Calculated properties

Q: What does PET-MAD-S 1.6 (machine-learned potential) give for Cd5Cu (space group P-3m1)?
A: The volume is 20 Å³/atom.

Task: estimate the HSE06 result for Sr3NbSn2O9 (space group P-3m1).
Answer: volume 13 Å³/atom

Task: estimate the HSE06+D3(BJ) result for In3GaSe2S2 (space group Cm) (at 3 GPa).
Answer: volume 21 Å³/atom

Task: estimate the r2SCAN result for PbTi2SnO6 (space group Amm2).
Answer: volume 13 Å³/atom

Q: What does PBEsol give for MgYZnGa (space group F-43m)?
A: The volume is 19 Å³/atom.

Task: estimate the r2SCAN result for NaBi2TaO6 (space group R3) (+3% biaxial strain in the (10-10) plane).
Answer: volume 15 Å³/atom

Task: estimate the r2SCAN result for Hf2Ir (space group P4/mmm).
Answer: volume 19 Å³/atom

Task: estimate the PBEsol result for Sr5MgS6 (space group C2/m).
Answer: volume 25 Å³/atom